Computed values

Crystal & Symmetry & Method & Theoretical bandgap [eV] \\
\hline
Sc$_{6}$AsS$_{5}$ & No. 12 & HISS & 0.00 \\